First-principles data

Q: What does r²SCAN+rVV10 with HSE06 band edges give for Fm-3m LiCl(100) on F-43m SiC(110)?
A: The E_v(LiCl) - E_v(SiC) is -2.69 eV and the E_c(LiCl) - E_c(SiC) is 2.98 eV.

Task: estimate the r²SCAN+rVV10 with HSE06 band edges result for the cubic CsBr(110)/cubic ZnTe(110) heterojunction.
Answer: E_v(CsBr) - E_v(ZnTe) -0.928 eV and E_c(CsBr) - E_c(ZnTe) 2.60 eV

Task: estimate the r²SCAN+rVV10 with HSE06 band edges result for the hexagonal ZnS(10-10) [4H polytype]/orthorhombic Y3TaO7(110) heterojunction.
Answer: E_v(ZnS) - E_v(Y3TaO7) 1.39 eV and E_c(ZnS) - E_c(Y3TaO7) -0.237 eV

Task: estimate the r²SCAN+rVV10 with HSE06 band edges result for the trigonal MgO2H2(0001)/trigonal SrMg2Bi2(0001) heterojunction, lattice match 2.
Answer: E_v(MgO2H2) - E_v(SrMg2Bi2) -4.68 eV and E_c(MgO2H2) - E_c(SrMg2Bi2) 1.30 eV

Task: estimate the r²SCAN+rVV10 with HSE06 band edges result for the cubic LiCl(100)/cubic K2PtCl6(100) heterojunction, lattice match 2.
Answer: E_v(LiCl) - E_v(K2PtCl6) -1.28 eV and E_c(LiCl) - E_c(K2PtCl6) 3.69 eV

Q: What does r²SCAN+rVV10 with HSE06 band edges give for the B1 MgO(100)/orthorhombic Nd2S3(101) heterojunction (remark: 4f levels left out)?
A: The E_v(MgO) - E_v(Nd2S3) is -1.70 eV and the E_c(MgO) - E_c(Nd2S3) is 3.56 eV.

Task: estimate the r²SCAN+rVV10 with HSE06 band edges result for the rhombohedral Al2O3(01-12)/rhombohedral LiRhO2(0001) heterojunction.
Answer: E_v(Al2O3) - E_v(LiRhO2) -1.89 eV and E_c(Al2O3) - E_c(LiRhO2) 2.92 eV

Q: What does r²SCAN+rVV10 with HSE06 band edges give for the rhombohedral MoS2(0001)/hexagonal InN(11-20) heterojunction?
A: The E_v(MoS2) - E_v(InN) is -0.0410 eV and the E_c(MoS2) - E_c(InN) is 0.685 eV.

Q: What does r²SCAN+rVV10 with HSE06 band edges give for F-43m GaP(110) on F-43m ZnS(110)?
A: The E_v(GaP) - E_v(ZnS) is 1.13 eV and the E_c(GaP) - E_c(ZnS) is -0.0648 eV.
In experiments on the interface of ZnS with GaP, the valence band offset is 0.83 eV (GaP's edge is the higher).

Q: What does r²SCAN+rVV10 with HSE06 band edges give for I4/mmm La2O2Te(101) on I-42d CaGeN2(110)?
A: The E_v(La2O2Te) - E_v(CaGeN2) is 1.31 eV and the E_c(La2O2Te) - E_c(CaGeN2) is -0.0817 eV.

Q: What does r²SCAN+rVV10 with HSE06 band edges give for Fm-3m Li2S(110) on Cmc21 Bi2GeO5(100)?
A: The E_v(Li2S) - E_v(Bi2GeO5) is 1.39 eV and the E_c(Li2S) - E_c(Bi2GeO5) is 2.18 eV.

Q: What does r²SCAN+rVV10 with HSE06 band edges give for the tetragonal LaOBr(001)/orthorhombic CsPbBr3(010) heterojunction?
A: The E_v(LaOBr) - E_v(CsPbBr3) is -1.99 eV and the E_c(LaOBr) - E_c(CsPbBr3) is 1.37 eV.

Task: estimate the r²SCAN+rVV10 with HSE06 band edges result for the cubic NaF(100)/rhombohedral RbLaSe2(0001) heterojunction, lattice match 2.
Answer: E_v(NaF) - E_v(RbLaSe2) -5.71 eV and E_c(NaF) - E_c(RbLaSe2) 0.254 eV

Q: What does r²SCAN+rVV10 with HSE06 band edges give for the trigonal SnS2(0001)/tetragonal BiOF(001) heterojunction?
A: The E_v(SnS2) - E_v(BiOF) is 0.160 eV and the E_c(SnS2) - E_c(BiOF) is -1.76 eV.

Q: What does r²SCAN+rVV10 with HSE06 band edges give for the orthorhombic AlInN2(110) [wurtzite (10-10)]/monoclinic HfO2(10-1) heterojunction?
A: The E_v(AlInN2) - E_v(HfO2) is 1.02 eV and the E_c(AlInN2) - E_c(HfO2) is -2.13 eV.

Q: What does r²SCAN+rVV10 with HSE06 band edges give for Pmc21 ScAlN2(010) [wurtzite (10-10)] on R3m InSe(0001)?
A: The E_v(ScAlN2) - E_v(InSe) is 0.384 eV and the E_c(ScAlN2) - E_c(InSe) is 3.47 eV.

Task: estimate the r²SCAN+rVV10 with HSE06 band edges result for the cubic NaCl(100)/tetragonal AgAuF4(100) heterojunction.
Answer: E_v(NaCl) - E_v(AgAuF4) -0.235 eV and E_c(NaCl) - E_c(AgAuF4) 4.15 eV

Q: What does r²SCAN+rVV10 with HSE06 band edges give for the cubic NaCl(100)/cubic Ge(110) heterojunction, lattice match 2?
A: The E_v(NaCl) - E_v(Ge) is -3.25 eV and the E_c(NaCl) - E_c(Ge) is 2.76 eV.

Q: What does r²SCAN+rVV10 with HSE06 band edges give for R-3m B(11-20) on F-43m TiNiSn(110)?
A: The E_v(B) - E_v(TiNiSn) is 0.692 eV and the E_c(B) - E_c(TiNiSn) is 2.15 eV.

Q: What does r²SCAN+rVV10 with HSE06 band edges give for the trigonal HfSe2(0001)/TiO2(101) [I41/amd] heterojunction?
A: The E_v(HfSe2) - E_v(TiO2) is 2.41 eV and the E_c(HfSe2) - E_c(TiO2) is -0.183 eV.

Task: estimate the r²SCAN+rVV10 with HSE06 band edges result for the trigonal SrSb2O6(11-20)/trigonal Mg4Ta2O9(0001) heterojunction.
Answer: E_v(SrSb2O6) - E_v(Mg4Ta2O9) -1.12 eV and E_c(SrSb2O6) - E_c(Mg4Ta2O9) -2.15 eV

Q: What does r²SCAN+rVV10 with HSE06 band edges give for the cubic NaBr(100)/tetragonal ZnGa2Te4(001) heterojunction, lattice match 2?
A: The E_v(NaBr) - E_v(ZnGa2Te4) is -3.07 eV and the E_c(NaBr) - E_c(ZnGa2Te4) is 0.728 eV.

Task: estimate the r²SCAN+rVV10 with HSE06 band edges result for the cubic AlP(110)/B3 BeTe(110) heterojunction.
Answer: E_v(AlP) - E_v(BeTe) -0.958 eV and E_c(AlP) - E_c(BeTe) -1.08 eV

Task: estimate the r²SCAN+rVV10 with HSE06 band edges result for the NaCl-type NaI(100)/cubic SiC2N4(100) heterojunction, lattice match 2.
Answer: E_v(NaI) - E_v(SiC2N4) 0.282 eV and E_c(NaI) - E_c(SiC2N4) -0.813 eV